Simulation summary

Formula, Symmetry, Method, Remark, Result
RhCrHf2, No. 123, LDA (VWN), -, total magnetic moment per atom 0.0 μB per atom
ordered Hg0.2Cd0.8S0.6Se0.4, No. 44, SCAN, doubtful: it includes the strain energy of another functional's geometry, ΔH_f -0.6 eV per atom